An O atom (bonded to 1 In, 1 Ga and 1 Zn at 1.87 to 2.03 Å) in reduced-density amorphous InGaZnO4 (ρ = 5.53 g cm⁻³) (quenched sample no. 1, free of defects) was studied in r²SCAN with semicore states (remark: such values missed their lab check; a learned potential made the glass), where its C_Q(¹⁷O) equals 4.01 MHz.